DFT results

Q: What does transition-state theory on rev-vdW-DF2//r²SCAN+rVV10 give for the reaction BuNH2 → C4H10N* + H* (by N-H scission, opening one of the surface's Si-N bonds; BuNH2 = butylamine) on a-Si₃N₄ with 4.3 NH₂/nm² and 4.3 NH/nm² (A = 1.16 nm², P = 10 Pa) (remark: this method missed its lab check on sticking probabilities; its edge-sharing tetrahedra may be unusually reactive; one patch of a glass that a learned potential made; the slab has a lower form; with estimated vibrations)?
A: The log10[k(250 °C)/s⁻¹] for the adsorbed precursor state reacting is -1.3.

Task: estimate the transition-state theory on optB88-vdW//r²SCAN+rVV10 result for the reaction Ti(NMe2)4 → C8H23N4Ti* + H* (by C-H scission; Ti(NMe2)4 = tetrakis(dimethylamido)titanium) at a full inhibitor layer of acetylacetone (enol) (bound by Hacac → C5H7O2* + ½ H2; 2.5 per nm²), less one molecule per cell, on bare Ru(0001) (1.57 nm² cell, gas at 10 Pa) (remark: not checked against measurements; with estimated vibrations).
Answer: log10[k(250 °C)/s⁻¹] for the adsorbed precursor state reacting 4.6

Q: What does transition-state theory on rev-vdW-DF2//r²SCAN+rVV10 give for the reaction O-H* + Ru(EtCp)2 → O-Ru(EtCp)* + EtCpH (Ru(EtCp)2 = bis(ethylcyclopentadienyl)ruthenium) at a full inhibitor layer of butylphosphonic acid (bound by BuPO3H2 + OH* → PC4H10O3* + H2O; 4.5 per nm²), less one molecule per cell, on hydroxylated monoclinic ZrO2(-111), with 4.5 bridging OH per nm² (1.33 nm² cell, gas at 10 Pa) (remark: not checked against measurements; from a constrained structure, not a true saddle; the reference layer relaxed to a lower form; with estimated vibrations)?
A: The log10[k(250 °C)/s⁻¹] for the adsorbed precursor state reacting is -40.3.

Task: estimate the transition-state theory on optB88-vdW//r²SCAN+rVV10 result for the reaction Mo(PhEt)2 → Mo(PhEt)* + PhEt* (Mo(PhEt)2 = bis(ethylbenzene)molybdenum) at a full inhibitor layer of butanethiol (bound by BuSH → C4H9S* + ½ H2; 5.9 per nm²), less one molecule per cell, on clean molybdenum (110) surface (A = 1.54 nm², P = 10 Pa) (remark: not checked against measurements; from a constrained structure, not a true saddle; the inhibitors move aside, over an unknown barrier; with estimated vibrations).
Answer: log10[k(250 °C)/s⁻¹] for the adsorbed precursor state reacting -70.0

Q: What does transition-state theory on ωB97M-V//r²SCAN+rVV10 give for the reaction Ru(tmm)(CO)3 → Ru(tmm)(CO)2* + CO (Ru(tmm)(CO)3 = tricarbonyl(trimethylenemethane)ruthenium) at a full inhibitor layer of HCOOH (bound by HCOOH + OH* → CHO2* + H2O; 4.1 per nm²), less one molecule per cell, on amorphous SiO₂ with 4.1 OH/nm² (A = 1.45 nm², P = 10 Pa) (remark: not checked against measurements; one patch of a glass that a learned potential made; the slab has a lower form; with estimated vibrations)?
A: The log10[k(250 °C)/s⁻¹] for the adsorbed precursor state reacting is -4.1.

Task: estimate the transition-state theory on rev-vdW-DF2//r²SCAN+rVV10 result for the reaction HfI4 → HfI3* + I* at a full inhibitor layer of bis(dimethylamino)dimethylsilane (bound by SiMe2(NMe2)2 → SiC4H12N* + C2H6N*; 1.3 per nm²) on clean tungsten (110) surface (A = 1.48 nm², P = 10 Pa) (remark: not checked against measurements; from a constrained structure, not a true saddle; the inhibitors move aside, over an unknown barrier; the rate leaves out the wait in a deeper state, so may be far too fast; the top may be a constrained point on the way into the layer; with estimated vibrations).
Answer: log10[k(250 °C)/s⁻¹] for the adsorbed precursor state reacting 0.8

Task: estimate the transition-state theory on HSE06-D3(BJ)//r²SCAN+rVV10 result for the reaction O-H* + MoO2Cl2 → O-MoO2Cl* + HCl at a full inhibitor layer of butylphosphonic acid (bound by BuPO3H2 + OH* → PC4H10O3* + H2O; 5.4 per nm²), less one molecule per cell, on amorphous Al₂O₃ with 7.2 OH/nm² (A = 1.11 nm², P = 10 Pa) (remark: not checked against measurements; a higher saddle may lie on the way; one patch of a glass that a learned potential made; the reference layer relaxed to a lower form; the slab has a lower form; with estimated vibrations).
Answer: log10[k(400 °C)/s⁻¹] for the adsorbed precursor state reacting 6.5

Q: What does transition-state theory on rev-vdW-DF2//r²SCAN+rVV10 give for the reaction MoOCl4 → MoOCl3* + Cl* at a full inhibitor layer of aniline (bound by aniline → C6H6N* + ½ H2; 4.5 per nm²) on TiN (100), bare (A = 1.78 nm², P = 10 Pa) (remark: not checked against measurements; an unconfirmed saddle; its electronic state is in doubt; the adsorbed precursor is ionized, so this holds only at about one per cell; the top may be a constrained point on the way into the layer; with estimated vibrations)?
A: The log10[k(400 °C)/s⁻¹] for the adsorbed precursor state reacting is 2.1.

Q: What does transition-state theory on rev-vdW-DF2//r²SCAN+rVV10 give for the reaction BuSH → SBu* + H* (by S-H scission; BuSH = butanethiol) on amorphous MoO3 with 4.1 OH per nm² (a model of molybdenum's native oxide) (1.46 nm² cell, gas at 10 Pa) (remark: this method missed its lab check on sticking probabilities; an upper limit; from a constrained structure, not a true saddle; one patch of a glass that a learned potential made; with estimated vibrations)?
A: The log10[k(250 °C)/s⁻¹] for the adsorbed precursor state reacting is 1.4.

Q: What does transition-state theory on ωB97M-V//r²SCAN+rVV10 give for the reaction C4H12NSi* + H2O → C4H13NOSi + H* at a full inhibitor layer of bis(dimethylamino)dimethylsilane (bound by SiMe2(NMe2)2 + H* → SiC4H12N* + C2H7N; 1.7 per nm²) on amorphous HfO₂ with 6.7 OH/nm² (A = 1.19 nm², P = 10 Pa) (remark: r2SCAN+rVV10 missed its lab check on layers' densities and losses; one patch of a glass that a learned potential made; the saddle covers only part of the step; with estimated vibrations)?
A: The log10[k(250 °C)/s⁻¹] for the adsorbed precursor state reacting is -1.4.

Task: estimate the transition-state theory on rev-vdW-DF2//r²SCAN+rVV10 result for the reaction Ru(EtCp)2 → Ru(EtCp)* + EtCp* (Ru(EtCp)2 = bis(ethylcyclopentadienyl)ruthenium) on amorphous TiO₂ with 4.1 OH/nm² (A = 1.46 nm², P = 10 Pa) (remark: this method missed its lab check on sticking probabilities; a higher saddle may lie on the way; one patch of a glass that a learned potential made; the saddle covers only part of the step; the saddle may be that of another motion; with estimated vibrations).
Answer: log10[k(250 °C)/s⁻¹] for the adsorbed precursor state reacting -17.7

Q: What does transition-state theory on optB88-vdW//r²SCAN+rVV10 give for the reaction [C4H9O3P]H* + Ru(EtCp)2 → [C4H9O3P]Ru(EtCp)* + EtCpH (Ru(EtCp)2 = bis(ethylcyclopentadienyl)ruthenium) at a full inhibitor layer of butylphosphonic acid (bound by BuPO3H2 → PC4H10O3* + ½ H2; 5.4 per nm²) on clean copper (111) surface (A = 1.48 nm², P = 10 Pa) (remark: not checked against measurements; from a constrained structure, not a true saddle; with estimated vibrations)?
A: The log10[k(250 °C)/s⁻¹] for the adsorbed precursor state reacting is -49.2.